Computed values

## Al₁₈In₁₇SiP₃₆ (Pm, No. 6)
r2SCANh results
theoretical band gap: 0.00 eV

## Ag₂GeS₃ (Cmc2₁, No. 36)
an optimally tuned hybrid (PBE-based) results
tuned share of exact exchange at short range: 27.5 %
spread of the Wannier function that it's tuned on: 2.11 Å²

## half-Heusler BiNiMg (F4̄3m, No. 216), (100) slab, NM calculation
r2SCAN results
surface energy: 1.05 J/m²

## GaNbSi (Fdd2, No. 43), (010) slab
r2SCAN results
surface energy: 1.93 J/m²

## GaGd₃O (Pm3̄m, No. 221)
r2SCAN+rVV10 results
largest atomic moment: 7.01 μB
magnetisation: 0.00 T
size of the spin polarisation at Fermi level: 0.00 %
lead of parallel spins over the best other order: -25 meV per magnetic atom

## YScO3 (Pnma)
r2SCAN results
density: 4.93 g/cm³
energy above competing phases: 15 meV/atom
cohesive energy: 7.19 eV/atom
experimental value: density 4.931 g/cm³ (perovskite, from unit-cell volume)

## SrPO3F (P21/c), (001) surface
band alignment (HSE06, as a correction to r2SCAN) results
remark: about 0.5 eV less on a face of like energy
barrier for holes from cubic SiC by HSE06: 1.79 eV
limiting barrier from cubic SiC by HSE06 at the most stable face: 1.79 eV

## zirconium monotelluride (P6̄m2, No. 187)
r2SCAN results
remark: with most of the surface rearranged
share of the equilibrium shape on {0001}: 1.6 %

## ordered Cd₀.₅Zn₀.₅SnSb₂ (I4̄, No. 82), point defect Coᵢ
the study of a defect (r2SCAN+rVV10, against HSE06's band edges) results
defect's formation energy in mid-gap, under the growth that favours it: 2.27 eV
interstitial's formation energy in mid-gap, from its element: 1.81 eV

## AuGeTe (Pca2₁, No. 29)
r2SCAN+rVV10 results
volume: 23.2 Å³ per atom

## Nb₅Ta₄Ti₂ (P1̄, No. 2), (031̄) slab
r2SCAN results
surface energy: 2.29 J/m²

## La16Ni7FeIr8O48 (P-1)
r2SCAN+U results
density: 8.34 g/cm³
energy above competing phases: 5 meV/atom
states at Fermi level: 0.20 per eV per atom

## GaTa (P4/mmm, No. 123), (110) slab
r2SCAN results
work function: 3.94 eV

## Ta₂MgN₃ (P6₃/mcm, No. 193)
r2SCAN results
bulk modulus: 295 GPa

## ZnAlSbTe (Pmm2)
r2SCAN results
bulk modulus: 51 GPa

## Zn₂PN₃ (Cmc2₁, No. 36), (310) slab, atoms: as cut
band alignment in G0W0 (on r2SCAN's bands) results
ionisation energy by G0W0: 7.36 eV
electron affinity by G0W0: 2.89 eV